First-principles data

| Compound | Symmetry | Case | Functional | Remark | Result |
|---|---|---|---|---|---|
| a-Ta2O5 with an OH site density of 4.7 sites/nm² | - | tricarbonyl(trimethylenemethane)ruthenium adsorbed on a full inhibitor layer of butanethiol (bound by BuSH + OH* → C4H9S* + H2O; 3.1 per nm²), in-plane cell area 1.27 nm², pressure of the gas 10 Pa | transition-state theory on optB88-vdW//r2SCAN+rVV10 | not checked against measurements; one patch of a glass that a learned potential made; the slab has a lower form; with estimated vibrations | lg θeq for molecular adsorption at 250 °C, with no reactions considered -6.3 |
| InGaZnO4 with an amorphous structure | - | O atom (bonded to 1 In, 1 Ga and 2 Zn; 2.88 Å from the defect) at an O vacancy holding one H (charge +1; as H on metal; the missing O was bonded to 1 In, 2 Ga and 1 Zn; nearest metals Ga at 1.9 Å, Zn at 2.1 Å, In at 2.3 Å, Ga at 2.5 Å and Ga at 2.9 Å) | r2SCAN meta-GGA | such values missed their lab check; a learned potential made the glass | ¹⁷O quadrupolar coupling constant C_Q 2.74 MHz; electric-field-gradient (EFG) asymmetry η 0.24 |
| GaN | - | Mn_Ga defect, net spin moment: 4 μB for charge 0, 5 μB for charge -1 | HISS + one-dimensional multiphonon theory with HSE06 coupling | such values missed their lab check badly, and real capture can be far faster | direct NMP electron capture cross section, 300 K, charge state 0 7.7e-23 cm² |
| α-quartz SiO2(0001) with 9.7 geminal silanols per nm² | - | recoil ejection of Si(OH)2 from the surface, kick along the outward normal to the group Si(OH)2 as a whole, which has 2 Si-O bonds to the surface and whose Si lies 1.00 Å below the highest atom, 1.44 nm² cell at 0 K | r2SCAN molecular dynamics | not checked against measurements; may be off, as the trajectory didn't conserve energy well; the threshold for a recoil of one of its atoms alone could be quite different | threshold recoil energy (at which the Si leaves as SiO(OH)2) 16.6 eV |
| adsorbate-free Ru(0001) | - | surface Ru atom (bonded to 9 Ru, and to Zr of the adsorbate; 0.1 Å below the adsorbate-free surface's top heavy atom) beside intact adsorbed ZrCl4, at a coverage of 0.99/nm² | r2SCAN+rVV10 | - | shortest Ru–Ru bond length 2.53 angstrom; upper end of the Ru–Ru bond-length range 2.73 angstrom; ruthenium–zirconium bond distance to the adsorbate 2.36 angstrom |
| TiSi2 | Fddd, #70 | freestanding 0.85 nm thick membrane with (001) surface orientation, made, 4-atomic-layer slab, axes chosen so that a < b < c | r2SCAN meta-GGA | this method missed its lab check on elements' work functions | Φ 3.63 eV |
| polar orthorhombic (Pca21) ZrO2 with Gd on 6.25% of the cation sites and compensating vacancies on 1.56% of the O sites | - | (001) film at -2% biaxial strain, one quasi-random Zr30Gd2O63 cell | r2SCAN+rVV10 | not checked against measurements | a-axis lattice constant 5.171 angstrom; cell length b 4.986 angstrom; c 5.196 angstrom |
| TaCl5 + SiH2Cl2 → Ta(SiHCl2)Cl4 + HCl (silylation, gas phase) | - | - | transition-state theory with Eckart tunneling on PBE0-D3(BJ)//ωB97X-D3(BJ) | not checked against measurements | log10(k∞/cm³ molecule⁻¹ s⁻¹) at 100 °C -33.0; log10(k∞/cm³ molecule⁻¹ s⁻¹) at 200 °C -29.1; log10(k∞/cm³ molecule⁻¹ s⁻¹) at 300 °C -26.5; log10(k∞/cm³ molecule⁻¹ s⁻¹) at 400 °C -24.6 |